DFT results

Formula; Space group; Case; Theory; Result
Ba2Ir3AuSn4; P-4m2; tin-119 Mössbauer spectra; r2SCAN; mean isomer shift against CaSnO3 or SnO2 1.76 mm/s
C13H18BrNO; P2_1; -; r2SCAN+rVV10; "electron density of states mass 5.9 m_e; effective density of conduction states at 300 K 3.6e+20 per cm³; distance to the next conduction band 0.00 eV; hole mass 41 m_e; hole density of states mass 20 m_e; effective density of valence states at 300 K 2.3e+21 per cm³"
Ca2Fe2Co3C4; Fmmm; -; r2SCAN; "magnetisation 0.078 T; spin polarisation at Fermi level 24 %"
Co4AlSe8; F-43m; -; r2SCAN; "field gradient Vzz (Co) -1.70 ×10²¹ V/m²; field gradient's asymmetry (Co) 0.00; quadrupole coupling size (Co) 17.3 MHz; highest NQR line (Co) 3.70 MHz; field gradient Vzz (Al) 0.00 ×10²¹ V/m²"